Crystal  Symmetry  Method  Result
F6 Mg1 U1  Fm-3m, No. 225  DFT-r2SCAN  ρ 4.32 g/cm^3; energy relative to the most stable decomposition products 48 meV atom⁻¹; atomisation energy per atom 5.46 eV atom⁻¹
In1 S1 Sc2  P63/mmc, No. 194  r2SCAN+rVV10  ρ 4.74 g/cm^3; energy relative to the most stable decomposition products 19 meV atom⁻¹; atomisation energy per atom 4.89 eV atom⁻¹; total density of states (TDOS) at EF 0.50 per eV per atom